DFT results

- α-cristobalite SiO2(101) with 4.9 OCH3 per nm², In atom (in C2H6In; bonded to 2 C, and to O of the surface) of reacted InMe3 (split into C2H6In (on O) and C2H6 (with CH3 from the slab, with no bond to the surface)), coverage 0.61 per nm²: r2SCAN+rVV10 (remark: other products may be lower) distance from In to its nearest bonded C neighbour 2.15 Å, maximum In–C bond length 2.16 Å, In–O(surf) bond length 2.07 Å, vertical position with respect to the top non-H surface atom prior to adsorption 0.3 Å